Calculated properties

Crystal; Space group; Method; Formation energy [eV/atom]
rhombohedral TaTiZrBaN4; No. 160; DFT (r2SCAN); -1.44